Calculated properties

According to r2SCAN+SOC, valence-band holes in Bi4SiSe7 (P-3m1) (remark: The undoped crystal's own electrons and holes change the coefficient by 10 μV/K or more up to 10¹⁹ per cm³ at 300 K, up to 10²⁰ at 600 K and up to 10²¹ at 900 K, and the second set's often at heavier doping and lower temperature too. Those values, of which some even have their sign reversed, hang on the gap, and on giving electrons and holes the same relaxation time. r2SCAN usually makes a gap too narrow. HSE06 gives these bands a gap of 0.22 eV) has a maximum PF/τ at 300 K of 18 ×10¹⁰ W/(m K² s), a maximum PF/τ at 600 K of 24 ×10¹⁰ W/(m K² s) and a maximum PF/τ at 900 K of 18 ×10¹⁰ W/(m K² s).
According to HSE06+SOC, electrons in Ba8Bi4OF2 (I4/mmm) has a maximum PF/τ at 300 K of 3.3 ×10¹⁰ W/(m K² s), a maximum PF/τ at 600 K of 8.5 ×10¹⁰ W/(m K² s) and a maximum PF/τ at 900 K of 15 ×10¹⁰ W/(m K² s).
According to HSE06+SOC, conduction electrons in WMo2Se4S2 (P3m1) has a maximum PF/τ at 300 K of 6.3 ×10¹⁰ W/(m K² s), a maximum PF/τ at 600 K of 18 ×10¹⁰ W/(m K² s) and a maximum PF/τ at 900 K of 31 ×10¹⁰ W/(m K² s).
At the HSE06+SOC level, conduction electrons in Mo2TeSe2S (P3m1) shows a maximum PF/τ at 300 K of 0.57 ×10¹⁰ W/(m K² s), a maximum PF/τ at 600 K of 1.4 ×10¹⁰ W/(m K² s) and a maximum PF/τ at 900 K of 1.9 ×10¹⁰ W/(m K² s).
According to HSE06+SOC, valence-band holes in Sr2Al6O11 (Pnnm) (remark: The holes are so heavy that they may hop rather than move in bands, which the calculation assumes) has a maximum PF/τ at 300 K of 3.0 ×10¹⁰ W/(m K² s), a maximum PF/τ at 600 K of 2.3 ×10¹⁰ W/(m K² s) and a maximum PF/τ at 900 K of 2.2 ×10¹⁰ W/(m K² s).
According to HSE06+SOC, valence-band holes in SnAs4Se7 (P-3m1) has a maximum PF/τ at 300 K of 9.8 ×10¹⁰ W/(m K² s), a maximum PF/τ at 600 K of 14 ×10¹⁰ W/(m K² s) and a maximum PF/τ at 900 K of 21 ×10¹⁰ W/(m K² s).
At the HSE06+SOC level, conduction electrons in magnetoplumbite-type strontium hexaluminate shows a maximum PF/τ at 300 K of 2.7 ×10¹⁰ W/(m K² s), a maximum PF/τ at 600 K of 7.4 ×10¹⁰ W/(m K² s) and a maximum PF/τ at 900 K of 12 ×10¹⁰ W/(m K² s).
According to HSE06+SOC, valence-band holes in Ba2SnS3F2 (Pnma) has a maximum PF/τ at 300 K of 9.4 ×10¹⁰ W/(m K² s), a maximum PF/τ at 600 K of 19 ×10¹⁰ W/(m K² s) and a maximum PF/τ at 900 K of 25 ×10¹⁰ W/(m K² s).
According to r2SCAN+SOC, conduction electrons in beta-indium monoselenide (P63/mmc) has a maximum PF/τ at 600 K with a Seebeck coefficient of at least 100 μV/K in magnitude of 3.8 ×10¹⁰ W/(m K² s) and a maximum PF/τ at 900 K with a Seebeck coefficient of at least 100 μV/K in magnitude of 8.2 ×10¹⁰ W/(m K² s).
At the r2SCAN+SOC level, electrons in Ba2CaBi2 (Cmc21) (remark: The undoped crystal's own electrons and holes change the coefficient by 10 μV/K or more up to 10¹⁸ per cm³ at 900 K, and the second set's often at heavier doping and lower temperature too. Those values hang on the gap, and on giving electrons and holes the same relaxation time. r2SCAN usually makes a gap too narrow. HSE06 gives these bands a gap of 0.95 eV) shows a maximum PF/τ at 300 K of 5.3 ×10¹⁰ W/(m K² s) and a maximum PF/τ at 600 K of 14 ×10¹⁰ W/(m K² s).
At the r2SCAN+SOC level, valence-band holes in Sr-celsian (strontium aluminosilicate) (C2/c) (remark: The holes are so heavy that they may hop rather than move in bands, which the calculation assumes) shows a maximum PF/τ at 900 K of 5.7 ×10¹⁰ W/(m K² s).
According to HSE06+SOC, valence-band holes in SbAsTe3 (C2/m) has a maximum PF/τ at 600 K of 37 ×10¹⁰ W/(m K² s) and a maximum PF/τ at 900 K of 59 ×10¹⁰ W/(m K² s).
According to r2SCAN+SOC, valence-band holes in CuAuTeSe3 (P21/m) (remark: The undoped crystal's own electrons and holes change the coefficient by 10 μV/K or more up to 10¹⁹ per cm³ at 300 K, up to 10²⁰ at 600 K and up to 10²⁰ at 900 K, and the second set's often at heavier doping and lower temperature too. Those values, of which some even have their sign reversed, hang on the gap, and on giving electrons and holes the same relaxation time. r2SCAN usually makes a gap too narrow. HSE06 gives these bands a gap of 0.37 eV) has a maximum PF/τ at 600 K of 18 ×10¹⁰ W/(m K² s) and a maximum PF/τ at 900 K of 30 ×10¹⁰ W/(m K² s).
At the r2SCAN+SOC level, valence-band holes in Ta3AlC2 MAX phase (remark: The undoped crystal's own electrons and holes change the coefficient by 10 μV/K or more up to 10²⁰ per cm³ at 300 K, up to 10²¹ at 600 K and up to 10²¹ at 900 K, and the second set's often at heavier doping and lower temperature too. Those values, of which some even have their sign reversed, hang on the overlap, and on giving electrons and holes the same relaxation time. r2SCAN can close a real gap. HSE06 gives these bands no gap) shows a maximum PF/τ at 300 K of 12 ×10¹⁰ W/(m K² s), a maximum PF/τ at 600 K of 31 ×10¹⁰ W/(m K² s) and a maximum PF/τ at 900 K of 29 ×10¹⁰ W/(m K² s).
At the HSE06+SOC level, conduction electrons in Ti3Sn7O20 (Cmmm) shows a maximum PF/τ at 900 K of 17 ×10¹⁰ W/(m K² s).
According to HSE06+SOC, holes in GeSb4S7 (P21/m) has a maximum PF/τ at 300 K with a Seebeck coefficient of at least 100 μV/K in magnitude of 5.7 ×10¹⁰ W/(m K² s).
At the r2SCAN+SOC level, electrons in MgS (R3m) shows a maximum PF/τ at 300 K of 3.9 ×10¹⁰ W/(m K² s).
At the r2SCAN+SOC level, holes in GaH2P3O10·2H2O (P2/c) (remark: The holes are so heavy that they may hop rather than move in bands, which the calculation assumes) shows a maximum PF/τ at 600 K of 6.5 ×10¹⁰ W/(m K² s) and a maximum PF/τ at 900 K of 6.6 ×10¹⁰ W/(m K² s).